ordered In0.8Al0.2N (C2/m, monoclinic), ε_biax = +2% in the (001) plane / GFN1-xTB (tight binding) / energy relative to the unstrained cell: 7.832 meV/atom / mean in-plane stress, positive in tension: 4.400 GPa
Au2ReCl6 (R-3, rhombohedral) / rVV10 (remark: not the ground state; without LO-TO splitting) / highest zone-center phonon: 319 cm⁻¹